DFT results

Q: What does r2SCAN give for TiGeSi (Fdd2)?
A: The interband ε2 (0.5 eV) is 24, the interband ε2 (0.75 eV) is 29, the interband ε2 (1 eV) is 27, the interband ε2 (1.25 eV) is 26, the interband ε2 (1.5 eV) is 23 and the interband ε2 (2 eV) is 21.

Q: What does r2SCAN give for Rh2LaBa3O9 (P-3m1)?
A: The mean Bader basin volume (Ba) is 22.6 Å³, the mean Bader basin volume (La) is 16.8 Å³, the mean Bader basin volume (Rh) is 10.4 Å³ and the mean Bader basin volume (O) is 12.7 Å³.

Task: estimate the r2SCAN result for Zn4Pd2Sr3 (C2/m).
Answer: elastic constant (C46) 0.6 GPa

Q: What does r2SCAN give for Y3GeS2 (P-3m1)?
A: The states at the Fermi level per eV per atom of its element (Y 4d) is 0.43, the states at the Fermi level per eV per atom of its element (Ge 4s) is 0.004, the states at the Fermi level per eV per atom of its element (Ge 4p) is 0.18 and the states at the Fermi level per eV per atom of its element (S 3p) is 0.069.

Q: What does r2SCAN+rVV10 give for C20H28Ag2N4O10S2 (P-1)?
A: The elastic constant (C24) is 3.3 GPa, the elastic constant (C25) is 2.2 GPa, the elastic constant (C26) is -3.7 GPa, the elastic constant (C34) is -1.1 GPa, the elastic constant (C35) is 2.0 GPa and the elastic constant (C36) is -1.9 GPa.

Q: What does r2SCAN give for Co6Fe (R-3)?
A: The field gradient Vzz (Fe) is -1.21 ×10²¹ V/m², the field gradient's asymmetry (Fe) is 0.00, the field gradient Vzz (Co) is -0.73 ×10²¹ V/m², the field gradient's asymmetry (Co) is 0.19, the quadrupole coupling size (Co) is 7.45 MHz and the highest NQR line (Co) is 1.59 MHz.

Task: estimate the r2SCAN result for Zr3AuZn2 (P4/mmm).
Answer: width of hyperbolic range 0.00 eV and mean interband ε2 from 800 to 2500 nm 36

Q: What does r2SCAN give for InCu4P10 (R3m)?
A: The nearest neighbours (P–P) is 2.18 Å, the nearest neighbours (Cu–P) is 2.23 Å and the nearest neighbours (In–P) is 2.73 Å.

Task: estimate the r2SCAN+U result for NaUO2(CO3) (Pmn21).
Answer: net moment 0.00 μB/atom

Task: estimate the r2SCAN result for GaSc2Si (Amm2).
Answer: unscreened plasma energy of free electrons 3.61 eV, least unscreened plasma energy over polarisations 2.17 eV, lowest plasmon 15.11 eV, sunlight absorbed by an opaque piece 51 %, daylight through a 10 nm film 28 % and width of hyperbolic range 0.00 eV

Task: estimate the r2SCAN result for CuPd3S (P21).
Answer: interband ε2 (3 eV) 9.5 and interband ε2 (5 eV) 6.5

Task: estimate the r2SCAN+U result for Cr3Zn3O8 (R-3m).
Answer: field gradient Vzz (Cr) 1.75 ×10²¹ V/m², field gradient's asymmetry (Cr) 0.99, quadrupole coupling size (Cr) 6.34 MHz and highest NQR line (Cr) 3.65 MHz

Q: What does r2SCAN give for PdRh2NiSc4 (R-3m)?
A: The states at the Fermi level per eV per atom of its element (Sc 3d) is 0.44, the states at the Fermi level per eV per atom of its element (Ni 3d) is 0.56, the states at the Fermi level per eV per atom of its element (Rh 4d) is 0.39 and the states at the Fermi level per eV per atom of its element (Pd 4d) is 0.21.

Task: estimate the r2SCAN result for Ga3VTi2 (Immm).
Answer: states at the Fermi level 0.50 per eV per atom

Q: What does r2SCAN give for Cs2HPO4·2H2O (P21/c)?
A: The electrons per atom (filled shells, O 2p) is 5.1 and the band centre from the valence band top (filled shells, O 2p) is -2.66 eV.

Task: estimate the r2SCAN+rVV10 result for AlSb2Te2BrCl4 (C2/c).
Answer: bulk over shear modulus 1.87, longitudinal sound speed 3.03 km/s, transverse sound speed 1.70 km/s, mean sound speed 1.89 km/s, Debye temperature 183 K and minimum lattice thermal conductivity 0.38 W/(m K)

Task: estimate the r2SCAN result for Zn2AuSc2 (I4mm).
Answer: energy of formation -0.54 eV/atom

Q: What does r2SCAN+rVV10 give for BaSrAuSb (F-43m)?
A: The shear modulus is 20.6 GPa, the Young's modulus is 52.6 GPa, the Poisson ratio is 0.28, the density is 6.98 g/cm³, the hydrostatic bulk modulus is 39.4 GPa and the universal anisotropy index is 0.46.

Task: estimate the r2SCAN result for LiMnPaS4 (Imma).
Answer: net moment 0.00 μB/atom

Task: estimate the r2SCAN result for AlCu2La2 (P4/mbm).
Answer: resistivity times mean free path along worst axis 21.5 ×10⁻¹⁶ Ω m²

Task: estimate the HSE06 result for NbTe2 (Fmm2).
Answer: sizes of the largest moments within atomic spheres (Nb) 0.69 μB

Task: estimate the r2SCAN result for Fe6B2P (Immm).
Answer: energy of formation -0.17 eV/atom

Task: estimate the r2SCAN+rVV10 result for Bi5Sn2In5 (C2/m).
Answer: nearest neighbours (In–In) 3.14 Å, nearest neighbours (Sn–Bi) 3.15 Å and nearest neighbours (In–Bi) 3.22 Å

Task: estimate the r2SCAN result for AlNi6W (P4/mmm).
Answer: electrons per atom (filled shells, W 5d) 5.0, band centre from the Fermi level (filled shells, W 5d) -4.21 eV, electrons per atom (filled shells, Ni 3d) 8.8, band centre from the Fermi level (filled shells, Ni 3d) -2.58 eV, electrons per atom (filled shells, Al 3p) 2.6 and band centre from the Fermi level (filled shells, Al 3p) -4.53 eV

Q: What does r2SCAN+rVV10 give for AlRb6As3 (P21/m)?
A: The electrons per atom (filled shells, Rb 4p) is 6.0, the band centre from the valence band top (filled shells, Rb 4p) is -12.43 eV, the electrons per atom (filled shells, Al 3p) is 2.0, the electrons per atom (filled shells, As 4s) is 1.7, the band centre from the valence band top (filled shells, As 4s) is -9.41 eV and the electrons per atom (filled shells, As 4p) is 4.6.

Task: estimate the r2SCAN+U result for KCeCu2Cl8 (P-1).
Answer: nearest neighbours (Cu–Cl) 2.23 Å, nearest neighbours (Ce–Cl) 2.57 Å and nearest neighbours (K–Cl) 3.13 Å

Q: What does r2SCAN+U give for NiCdF5 (C2/c)?
A: The energy of formation is -2.12 eV/atom.

Task: estimate the r2SCAN result for Li4P2O8·4H2O (P21/c).
Answer: nearest neighbours (H–O) 0.97 Å, nearest neighbours (O–O) 1.48 Å, nearest neighbours (P–O) 1.51 Å and nearest neighbours (Li–O) 1.90 Å

Q: What does r2SCAN give for La12Co5Zn (Immm)?
A: The largest spin moment within a sphere is 1.55 μB.

Q: What does r2SCAN give for Mg4Pd5Au4 (I4/m)?
A: The interband ε2 (0.5 eV) is 88, the interband ε2 (0.75 eV) is 39, the interband ε2 (1 eV) is 23, the interband ε2 (1.25 eV) is 23, the interband ε2 (1.5 eV) is 22 and the interband ε2 (2 eV) is 14.

Q: What does r2SCAN give for Sn4Pd6Ba (P-6m2)?
A: The absorption of a small sphere in water (400 to 700 nm) is 22 μm²/μm³ and the absorption of a small sphere in water (700 to 1350 nm) is 6.3 μm²/μm³.

Q: What does r2SCAN+rVV10 give for LuHCl (R-3m)?
A: The states at the Fermi level is 0.14 per eV per atom.